Calculated properties

Formula & Symmetry & System & Theory & Remark & Result \\
\hline
N_O defect in a-Ga-Zn-O (Ga/Zn = 1/5) & - & threefold O site in the pristine host, with Ga at 1.80 Å and Zn at 1.89 and 1.98 Å & DD-PBE0 & a learned potential made the glass; not checked against measurements, and a related check on crystals missed; one site in one model & E$_{CBM}$ - E(+/−) 1.29 eV; E(+/−) - E$_{VBM}$ 2.29 eV \\
Au$_4$Al & #198 & r2SCAN-optimized geometry & r²SCAN & - & ⟨v$_F$⟩ 5.93 ×10⁵ m/s \\